First-principles data

LiInCo4Se8 (F-43m) | PBEsol | incompressibility: 81 GPa
orthorhombic zinc tin nitride (Pna21) | PBEsol | average volume per atom: 13.3 Å³ per atom
GeSi6C7 (R3m), +0.5% [11-20] uniaxial strain | HSE06+D3(BJ) | computed minimum direct energy gap: 4.093 eV
Rb4Ca3CdCl12 (Im-3m), +1.5% [001] uniaxial strain | HSE06@PBE | computed minimum direct energy gap: 6.146 eV
MgCdZn2S4 (Pm), +3% equibiaxial strain in (001), other strain components zero | PET-MAD-S 1.6 (machine-learned potential) | ΔE vs. the undeformed cell: 17.20 meV/atom | mean in-plane stress σ∥ (positive = tensile): 3.999 GPa
SnBiInTe4, 2D sheet, +0.75% in-plane biaxial strain | PBE (remark: doubtful) | IP: 4.90 eV
HfTi2O6 (C2) | revPBE | average volume per atom: 21.7 Å³ per atom
FePt2Mn (Pmmm), uniaxially strained by -3% along [010], zero transverse strain | PBEsol | total magnetic moment per atom: 0.00 μB/atom
spinel cadmium aluminum oxide | PBEsol | computed minimum direct energy gap: 2.715 eV
ordered In0.5Ga0.5Se (P-6m2) | PBE+D3(BJ) | lattice constant a: 3.897 Å | c lattice constant: 16.40 Å | calculated density: 5.274 g/cm^3 | average distance from each atom to its closest neighbor: 2.557 Å
Li8HfO6 (R-3) | PBE0@PBE | computed E_gap: 8.05 eV
Sb4Al2P3As3 (P3m1), at 4 GPa | PBE+D3(BJ) | computed E_gap: 0.00 eV
NbV3O8 (Immm) | PW91 (remark: doubtful: it includes the strain energy of another functional's geometry) | formation energy from the elements: -2.46 eV/atom
high-temperature clinoenstatite (MgSiO3) (C2/c), -2% uniaxial strain along [001] | PBE+D3 | computed E_gap: 4.49 eV; vs experiment: unstrained MgSiO3 (enstatite, Pbca): band gap = 8.8 eV (300 K, normal-incidence specular reflectance)
Co3Cu (Pmmm) | MACE-MPA-0 (machine-learned potential) | formation energy from the elements: 0.10 eV/atom
IrNiSi (Amm2) | MACE-MPA-0 (machine-learned potential) | formation energy from the elements: -0.47 eV/atom
Li4Fe3CoO8 (R-3m), -0.5% [0001] uniaxial strain | PBEsol | degree of spin polarisation around EF: 0.60 % | highest spin magnetic moment among all atomic sites: 3.576 μ_B
elemental gallium (Ga) (I-43d), -0.8% [111] uniaxial strain | PBEsol | density of states within about 0.2 eV of the Fermi energy: 0.394 states/eV per atom | ΔE vs. the undeformed cell: -0.043 meV/atom | tension-positive uniaxial stress: -0.003 GPa
brookite titanium(IV) oxide (Pbca) | LDA | average electron effective mass: 1.70 m_0; vs experiment: TiO2 (anatase, I41/amd): electron mass = 1 m_e (single crystal)
Ti3Cr3S (Cm) | vdW-DF-cx | density of states within about 0.2 eV of the Fermi energy: 0.728 states/eV per atom
Sr3MgPtO6 (R-3c), +1.6% [1-100] uniaxial strain | HSE06@PBE | computed E_gap: 4.56 eV
Sr2N (R-3m), +0.5% uniaxial strain along [0001] | PBEsol | computed E_gap: 0.00 eV
GaB3N3P (Pmm2) | PBE+D3(BJ) | calculated density: 3.129 g/cm^3 | average distance from each atom to its closest neighbor: 1.550 Å | lattice constant a: 2.805 Å | lattice parameter b: 6.551 Å | c lattice constant: 5.059 Å | Ga-site bond length averaged over the 3 nearest neighbours: 1.814 Å
SrCa3Zn2As4 (Amm2) | PET-MAD-S 1.6 (machine-learned potential) (remark: without LO-TO splitting) | top zone-centre optical mode: 335 cm^-1